Calculated properties

Calculations on TaBaTeO6 (space group #163) with DFT (r2SCAN) yield a nearest neighbours (Ta–O) of 2.00 Å, a nearest neighbours (Te–O) of 2.04 Å and a nearest neighbours (Ba–O) of 2.75 Å.
With DFT (r2SCAN), we obtain for Ni2BaS3 (space group #92) a nearest neighbours (Ni–S) of 2.19 Å and a nearest neighbours (Ba–S) of 3.15 Å.
Calculations on InTcPa (space group #12) with DFT (r2SCAN) yield a nearest neighbours (Pa–Tc) of 2.34 Å and a nearest neighbours (Tc–In) of 2.77 Å.
With r²SCAN+rVV10, we obtain for C8H8EuNO9 (space group #2) a nearest neighbours (H–O) of 0.97 Å, a nearest neighbours (H–C) of 1.08 Å, a nearest neighbours (C–O) of 1.25 Å, a nearest neighbours (N–O) of 1.32 Å, a nearest neighbours (C–C) of 1.38 Å and a nearest neighbours (Eu–O) of 2.36 Å.
With DFT (r2SCAN), we obtain for PdSrSi (space group #198) a nearest neighbours (Pd–Si) of 2.35 Å and a nearest neighbours (Sr–Pd) of 3.15 Å.
With DFT (r2SCAN), we obtain for InIr8 (space group #139) a nearest neighbours (Ir–Ir) of 2.63 Å and a nearest neighbours (Ir–In) of 2.77 Å.
Calculations on PdZr6Te2 (space group #189) with DFT (r2SCAN) yield a nearest neighbours (Zr–Pd) of 2.70 Å and a nearest neighbours (Zr–Te) of 2.98 Å.
With DFT (r2SCAN), we obtain for Lu5NiPb3 (space group P63/mcm) a nearest neighbours (Lu–Ni) of 2.67 Å and a nearest neighbours (Lu–Pb) of 3.11 Å.
With DFT (r2SCAN), we obtain for Ra2KIO6 (space group #225) a nearest neighbours (I–O) of 1.88 Å, a nearest neighbours (K–O) of 2.49 Å and a nearest neighbours (Ra–O) of 3.11 Å.
Calculations on Ca4CdSe5 (space group R-3m) with r²SCAN+rVV10 yield a nearest neighbours (Cd–Se) of 2.86 Å and a nearest neighbours (Ca–Se) of 2.95 Å.
With DFT (r2SCAN), we obtain for Ca2ScAlSe5 (space group Cmc21) a nearest neighbours (Al–Se) of 2.32 Å, a nearest neighbours (Sc–Se) of 2.62 Å and a nearest neighbours (Ca–Se) of 2.95 Å.
With DFT (r2SCAN), we obtain for Y3Pd2Pt (space group P21/m) a nearest neighbours (Pd–Pd) of 2.87 Å, a nearest neighbours (Y–Pd) of 2.87 Å, a nearest neighbours (Pd–Pt) of 2.91 Å and a nearest neighbours (Y–Pt) of 2.91 Å.
Calculations on Tl2TeO2F4 (space group #12) with r²SCAN+rVV10 yield a nearest neighbours (Te–O) of 1.82 Å, a nearest neighbours (Te–F) of 1.94 Å and a nearest neighbours (Tl–O) of 2.93 Å.
Calculations on Ni10TbSi2 (space group #129) with DFT (r2SCAN) yield a nearest neighbours (Ni–Si) of 2.29 Å, a nearest neighbours (Ni–Ni) of 2.37 Å and a nearest neighbours (Tb–Ni) of 2.86 Å.
Calculations on C6H4BO2Cl (space group #15) with r²SCAN+rVV10 yield a nearest neighbours (C–H) of 1.08 Å, a nearest neighbours (B–O) of 1.38 Å, a nearest neighbours (C–C) of 1.38 Å and a nearest neighbours (B–Cl) of 1.74 Å.
With DFT (r2SCAN), we obtain for ZnCaOS (space group #29) a nearest neighbours (Zn–O) of 1.93 Å, a nearest neighbours (Ca–O) of 2.27 Å and a nearest neighbours (Zn–S) of 2.40 Å.